According to LDA (VWN), a (010) thin film of TiSi (~13 Å thick) has a theoretical band gap of 0.00 eV.
At the HSE06 level, Rb2PtS2 in Immm shows a theoretical band gap of 2.35 eV.
At the PBEsol level, a GaAl2P3(11-20) slab in P3m1 (slab thickness = 7.7 Å) shows a theoretical band gap of 1.24 eV.
At the HSEsol level, the (001) surface of LiNbO3 in C2/c (14.7 Å film) shows a theoretical band gap of 4.10 eV. Experimentally, bulk LiNbO3 (R3c) has an optical gap of 3.79 eV.